Q: What does DFT-r2SCAN give for a neutral Ca vacancy defect in CaAl2O4 [P21/m] (at the Ca-rich extreme)?
A: The defect formation energy is 9.82 eV.

Q: What does DFT-r2SCAN give for a neutral O vacancy defect in double perovskite Ca2AlNbO6 (at the O-rich extreme)?
A: The defect formation energy is 6.89 eV.

Q: What does DFT-r2SCAN give for a neutral O vacancy defect in RbKBi2O6 [R3] (at the O-rich extreme)?
A: The defect formation energy is 1.49 eV.

Task: estimate the DFT-r2SCAN result for a neutral Mg vacancy defect in MgAlBO4 [Pnma] (at the Mg-rich extreme).
Answer: defect formation energy 10.49 eV

Task: estimate the DFT-r2SCAN result for a neutral Ag vacancy in Li3AgO2 [Iba2] (Ag-rich).
Answer: defect formation energy 0.47 eV

Q: What does DFT-r2SCAN give for a neutral Ni vacancy defect in ScNi2Al [Fm-3m] (at the Ni-rich extreme)?
A: The defect formation energy is 0.74 eV.

Task: estimate the r²SCAN+U result for a neutral O vacancy defect in Sr2CuFeO5 [Pmmm] (at the O-rich extreme).
Answer: defect formation energy 1.67 eV

Task: estimate the r²SCAN+rVV10 result for a neutral S vacancy in HfGeS4 [P2/m] (S-rich).
Answer: defect formation energy 1.73 eV

Q: What does DFT-r2SCAN give for a neutral B vacancy defect in calcite-type AlBO3 [R-3c] (at the B-rich extreme)?
A: The defect formation energy is 10.69 eV.

Q: What does r²SCAN+rVV10 give for a neutral Cd vacancy defect in Cs2CdS2 [Ibam] (at the Cd-rich extreme)?
A: The defect formation energy is 3.37 eV.

Task: estimate the DFT-r2SCAN result for a neutral Si vacancy defect in Na2Si2O5 [P21/c] (at the Si-rich extreme).
Answer: defect formation energy 13.49 eV

Q: What does DFT-r2SCAN give for a neutral O vacancy defect in LiBiO3 [R-3] (at the O-rich extreme)?
A: The defect formation energy is 1.22 eV.

Task: estimate the r²SCAN+U result for a neutral O vacancy defect in Tl2Mn2O7 [Fd-3m] (at the O-rich extreme).
Answer: defect formation energy 1.74 eV

Task: estimate the r²SCAN+U result for a neutral O vacancy defect in CuCr2O7 [C2/c] (at the O-rich extreme).
Answer: defect formation energy 1.58 eV

Task: estimate the r²SCAN+U result for a neutral O vacancy in Ba2FeCrO8 [P21/m] (O-rich).
Answer: defect formation energy 1.05 eV

Q: What does DFT-r2SCAN give for a neutral In vacancy defect in Na5InO4 [Pmmn] (at the In-rich extreme)?
A: The defect formation energy is 7.48 eV.

Q: What does r²SCAN+rVV10 give for a neutral S vacancy defect in Bi2Zr2S7 [R-3m] (at the S-rich extreme)?
A: The defect formation energy is 1.45 eV.

Q: What does DFT-r2SCAN give for a neutral O vacancy in SrMnO3 [Pm-3m] (O-rich)?
A: The defect formation energy is 2.45 eV.

Q: What does DFT-r2SCAN give for a neutral Si vacancy defect in 1T-SiS2 (at the Si-rich extreme)?
A: The defect formation energy is 4.07 eV.

Task: estimate the r²SCAN+rVV10 result for a neutral Br vacancy defect in HfSnBr6 [R-3] (at the Br-rich extreme).
Answer: defect formation energy 3.09 eV

Task: estimate the DFT-r2SCAN result for a neutral Ag vacancy defect in Ag2Au3S5 [C2/m] (at the Ag-rich extreme).
Answer: defect formation energy 1.38 eV

Q: What does DFT-r2SCAN give for a neutral O vacancy defect in SnB2O5 [C2] (at the O-rich extreme)?
A: The defect formation energy is 3.69 eV.

Task: estimate the DFT-r2SCAN result for a neutral Zn vacancy defect in Pt5Cu3Zn2 [R-3m] (at the Zn-rich extreme).
Answer: defect formation energy 2.53 eV

Q: What does DFT-r2SCAN give for a neutral O vacancy in ZrAs2O7 [C2/c] (O-rich)?
A: The defect formation energy is 2.33 eV.